DFT results

rMS-RPBEl gives NbZn2Al (P4/mmm) a density of states within about 0.2 eV of the Fermi level of 0.234 states/eV per atom and a mean Fermi velocity of 6.754 10⁵ m/s.
mTASK gives Zr2RuN3 (P-3m1) a density of states within about 0.2 eV of the Fermi level of 0.328 states/eV per atom.
DFT-LDA gives CoNi2Al3 (P-3m1) a density of states within about 0.2 eV of the Fermi level of 0.619 states/eV per atom.
hybrid DFT (HSE06) gives V5RuSi2 (P-4m2) (in the V5RuGe2 lattice) a density of states within about 0.2 eV of the Fermi level of 0.369 states/eV per atom.
vdW-DF3-opt1 gives MoAu (Cmme) (in the NbAu lattice) (remark: doubtful) a density of states within about 0.2 eV of the Fermi level of 0.861 states/eV per atom.
optB88-vdW gives BaAg2PtAu (I4mm) a density of states within about 0.2 eV of the Fermi level of 0.344 states/eV per atom.
r2SCAN+SOC predicts that TiIr7 (Fm-3m) ((001) in-plane biaxial strain of +1%) has a density of states within about 0.2 eV of the Fermi level of 0.636 states/eV per atom, an energy relative to the unstrained cell of 5.334 meV/atom and a mean in-plane stress, positive in tension of 5.899 GPa.
optB88-vdW predicts that ZrVNbN3 (P3m1) (on the lattice of ZrTiNbN3) has a density of states within about 0.2 eV of the Fermi level of 0.644 states/eV per atom.
DFT (PBEsol) predicts that YPt2Al (P63/mmc) has a density of states within about 0.2 eV of the Fermi level of 0.502 states/eV per atom, a shear modulus (Hill average) of 52.12 GPa, a Young's modulus (Hill average) of 139.3 GPa, an elastic constant C11 of 218.8 GPa, an elastic constant C12 of 133.6 GPa and an elastic constant C13 of 96.85 GPa.
DFT (r2SCAN) gives TaAs (P-62m) a density of states within about 0.2 eV of the Fermi level of 0.394 states/eV per atom.
vdW-DF3-opt1 gives ZrV2C2 (R-3m) a density of states within about 0.2 eV of the Fermi level of 0.441 states/eV per atom.
DFT (r2SCAN) gives SbAl3BAs5 (R3m) a density of states within about 0.2 eV of the Fermi level of 0.310 states/eV per atom.
hybrid DFT (HSE06) predicts that Sr2Au3Ge (R-3m) ((0001) in-plane biaxial strain of +0.75%) has a density of states within about 0.2 eV of the Fermi level of 0.407 states/eV per atom, an energy relative to the unstrained cell of 0.585 meV/atom and a mean in-plane stress, positive in tension of 0.673 GPa.
MS-B86bl predicts that CuAl6Si2 (P-62m) has a density of states within about 0.2 eV of the Fermi level of 0.354 states/eV per atom.
LDA (VWN) gives MgIr2Ga (P4/mmm) a density of states within about 0.2 eV of the Fermi level of 0.300 states/eV per atom and a mean Fermi velocity of 8.169 10⁵ m/s.
r2SCAN-L predicts that Ti2S (P-3m1) (in the Hf2S lattice) has a density of states within about 0.2 eV of the Fermi level of 0.625 states/eV per atom and a mean Fermi velocity of 1.906 10⁵ m/s.
DFT-LDA predicts that SrYPt2 (Amm2) has a density of states within about 0.2 eV of the Fermi level of 0.461 states/eV per atom, a mean Fermi velocity of 5.028 10⁵ m/s, a Drude plasma energy (mean over directions) of 3.940 eV and a resistivity times mean free path, ρλ (mean over directions) of 19.15 10⁻¹⁶ Ω m².
DFT-LDA predicts that NiSe2 (P-3m1) has a density of states within about 0.2 eV of the Fermi level of 0.458 states/eV per atom and a mean Fermi velocity of 5.652 10⁵ m/s.
DFT (PBEsol) predicts that Ti4PtLi (P4/mmm) ((110) in-plane biaxial strain of -1.6%) has a density of states within about 0.2 eV of the Fermi level of 0.552 states/eV per atom, an energy relative to the unstrained cell of 3.696 meV/atom and a mean in-plane stress, positive in tension of -2.406 GPa.
SCAN predicts that HfRuCuSi2 (I-4m2) ((001) plane strained biaxially by +2.25%, remaining dimensions unchanged) has a density of states within about 0.2 eV of the Fermi level of 0.640 states/eV per atom.
optPBE-vdW predicts that NbVW2 (P4/mmm) has a density of states within about 0.2 eV of the Fermi level of 0.755 states/eV per atom, a mean Fermi velocity of 5.928 10⁵ m/s, a Drude plasma energy (mean over directions) of 7.596 eV, a Drude plasma energy (in the basal plane) of 7.688 eV, a Drude plasma energy (along c) of 7.410 eV and a resistivity times mean free path, ρλ (mean over directions) of 6.603 10⁻¹⁶ Ω m².
hybrid DFT (HSE06) gives PtAg3 (Pm-3m) ((111) in-plane biaxial strain of +2%) a density of states within about 0.2 eV of the Fermi level of 0.243 states/eV per atom, an energy relative to the unstrained cell of 7.556 meV/atom and a mean in-plane stress, positive in tension of 3.594 GPa.
HSE12s predicts that TaNi2In (Fm-3m) has a density of states within about 0.2 eV of the Fermi level of 0.335 states/eV per atom and a mean Fermi velocity of 5.601 10⁵ m/s.
hybrid DFT (HSE06) gives MnFe2Si (Fm-3m) (+1.5% uniaxial strain along [001]) a density of states within about 0.2 eV of the Fermi level of 0.503 states/eV per atom, a spin polarisation near the Fermi level of -47.14 % and a largest spin moment on one atom of 3.509 μB.
WC gives AgCuAl (Ama2) a density of states within about 0.2 eV of the Fermi level of 0.259 states/eV per atom.
r2SCAN+rVV10+SOC gives Lu2RuNi3 (R-3m) (-3.6% biaxial strain in the (10-10) plane, other dimensions held) a density of states within about 0.2 eV of the Fermi level of 0.803 states/eV per atom.
DFT-LDA gives Y2Au2Ga (Cmmm) a density of states within about 0.2 eV of the Fermi level of 0.642 states/eV per atom.
DFT-LDA predicts that Hf2O (P-3m1) (in the Ti2O lattice) has a density of states within about 0.2 eV of the Fermi level of 0.251 states/eV per atom and a mean Fermi velocity of 5.665 10⁵ m/s.
DFT-LDA predicts that Ta2CB (P-6m2) has a density of states within about 0.2 eV of the Fermi level of 0.254 states/eV per atom and a mean Fermi velocity of 6.022 10⁵ m/s.
OFR2 gives ScAu3Al2 (P4/mmm) a density of states within about 0.2 eV of the Fermi level of 0.366 states/eV per atom.
DFT (PBEsol) gives orthorhombic WP2 ((100) plane strained biaxially by +2%, remaining dimensions unchanged) a density of states within about 0.2 eV of the Fermi level of 0.182 states/eV per atom, an energy relative to the unstrained cell of 17.78 meV/atom and a mean in-plane stress, positive in tension of 9.380 GPa.
vdW-DF-cx gives Ti2CrMn2Fe (C2/m) (remark: doubtful) a density of states within about 0.2 eV of the Fermi level of 0.945 states/eV per atom, a spin polarisation near the Fermi level of 11.83 % and a largest spin moment on one atom of 1.272 μB.